Calculations on monoclinic HfTiN2BrCl [#6] with HSE06 (remark: doubtful: it includes the strain energy of another functional's geometry) yield a mixing energy relative to HfTiN2Cl2 and HfTiN2Br2 in the P21/m structure of 2.085 meV/atom.